DFT results

tetragonal PbSn<sub>4</sub>Te<sub>5</sub> (lead tin telluride) (I4/mmm, no. 139), (114) surface plane; r²SCAN+rVV10; surface energy γ: 0.36 J/m2
cubic HfW<sub>2</sub>O<sub>8</sub>, start: r²SCAN; GW (G0W0 from r²SCAN); calculated E<sub>gap</sub>: 6.34 eV
orthorhombic intermetallic YFe<sub>2</sub>Ga (Pmma, no. 51); r2SCAN; enthalpy of formation: -0.29 eV per atom
orthorhombic Ni<sub>3</sub>GeS (Pmc2<sub>1</sub>, no. 26); r2SCAN; mass per unit volume: 6.91 g cm⁻³; energy relative to the most stable decomposition products: 40 meV/atom; atomisation energy per atom: 4.47 eV per atom; density of states at the Fermi energy: 0.49 per eV per atom
AuBr3 (P21/c); r²SCAN+rVV10; incompressibility: 15 GPa
ErCu8Al4 (I4/mmm, #139); r2SCAN; enthalpy of formation: -0.29 eV per atom
rhombohedral Na<sub>3</sub>SmBr<sub>6</sub> (sodium samarium bromide) (R3, no. 146); r²SCAN+rVV10; shear modulus G: 8 GPa; E-modulus: 21 GPa
tetragonal Ba<sub>3</sub>Hf<sub>2</sub>Se<sub>7</sub> (barium hafnium selenide) (I4/mmm, no. 139); r2SCAN; calculated E<sub>gap</sub>: 0.67 eV
tetragonal ordered W<sub>0.8</sub>Mo<sub>0.2</sub>(310) (I4/m, no. 87); r2SCAN; non-dissociative H<sub>2</sub>O adsorption energy with the r2SCAN functional: -0.68 eV
rhombohedral intermetallic Fe<sub>2</sub>Co<sub>2</sub>Al(01-15) (R-3m, no. 166); RPBE; ΔE_H (RPBE): -0.53 eV; DFT-RPBE CH<sub>3</sub> adsorption energy: 0.60 eV; RPBE-calculated ΔE<sub>ads</sub>(H) − ΔE<sub>ads</sub>(CH<sub>3</sub>): -1.14 eV
tetragonal intermetallic Sc<sub>2</sub>Mg<sub>4</sub>Co(001) (I4/mmm, no. 139); r2SCAN; electron work function: 3.32 eV
NaBaBO3 (C2/m), (001) surface; r2SCAN; surface energy γ: 0.59 J/m2
CdCu2GeS3Se (Cm), interstitial Zn atom (Zn_i); the study of a defect (r²SCAN, against HSE06's band edges); E<sub>f</sub>(defect) at E<sub>F</sub> = (E<sub>V</sub> + E<sub>C</sub>)/2 for the most favorable chemical potentials: 2.73 eV; energy to form the interstitial from its elemental reservoir at a mid-gap Fermi level: 1.36 eV
Ca7MnV8O16 (C2); HSE06; volume per atom: 11.4 Å3/atom
orthorhombic intermetallic SrIr(010) (Cmcm, no. 63); r2SCAN; electron work function: 2.44 eV
monoclinic YGa<sub>3</sub>N<sub>4</sub> (yttrium gallium nitride) (Cm, no. 8), element: N; r²SCAN, initial state alone; mean N 1s core-electron binding energy (CEBE) neglecting final-state effects: 394.39 eV; initial-state ΔE<sub>B</sub> of N 1s (max − min over sites): 1.53 eV